Calculated properties

With MACE-MPA-0 (machine-learned potential), we obtain for FeNi₈Ag₂ intermetallic (space group C2/m, #12) a formation energy per atom of 0.12 eV/atom.